DFT results

r2SCAN+rVV10 predicts that the band of the O-H stretch of weakly hydrogen-bonded OH bonded to Si (one mode per cell) at the reacting site after the step O-HfCl3* + MeNH2 → O-HfCl2(NHMe)* + HCl (earlier: HfCl4 binds at O-H and loses Cl as HCl) on α-cristobalite SiO2(101) surface with 4.9 single silanol groups per nm² (1.6 nm² per periodic cell) (remark: the product may have lower forms) has a d_avg of the bonds involved in the stretching mode of 0.962 Å, a bond-projected interatomic force constant in Cartesian coordinates of 49.4 eV/Å² and a d(H···Cl) of 2.61 Å.
DFT-PBEsol gives the band of the antisymmetric N-H stretch of NH2 bonded to Hf and N (one mode per cell) at the reacting site after the step N-HfCl3* + N2H4 → N-HfCl2(NHNH2)* + HCl (earlier: HfCl4 binds at N-H and loses Cl as HCl) on β-Si3N4(0001) surface terminated with 6.0 NH2 and 6.0 NH per nm² (1.5 nm² per periodic cell) (remark: the product may have lower forms) a d_avg of the bonds involved in the stretching mode of 1.027 Å.
DFT-PBEsol predicts that the band of the C-C stretch of CH bonded to two C and Hf (mixed with the bend of CH bonded to two C and Hf; the higher in wavenumber of 2 such; 2 modes per cell) at the reacting site after the step HfCp(NMe2)3 → Hf(C5H5)(NMe2)2* + NMe2* on bare Si(100), with buckled dimers (p(2×2)) (1.2 nm² cell) (remark: the product may have lower forms) has a d_avg of the bonds involved in the stretching mode of 1.420 Å.
rev-vdW-DF2 predicts that the band of the antisymmetric Hf-O stretch of O bonded to three Hf (mixed with the Hf-O stretch of O bonded to two Hf; the 3rd highest in wavenumber of 3 such; one mode per cell) at the reacting site after the step O-H* + (O)2HfCl2* → (O)3HfCl* + HCl (earlier: HfCl4 binds at O-H and loses Cl as HCl, then the grafted group loses Cl as HCl to another O-H; one surface proton had also moved) on hydroxylated m-HfO2(001) (7.6 μ-OH per nm²) (1.1 nm² per periodic cell) (remark: the product may have lower forms) has a d_avg of the bonds involved in the stretching mode of 2.070 Å.